Task: estimate the r2SCAN result for Zr₅Ta₃C₄ (space group Cm, monoclinic) (remark: doubtful: the cell and its end members may not have kept one structure).
Answer: energy of mixing from Ta2C and Zr2C in the P-3m1 structure 53.05 meV/atom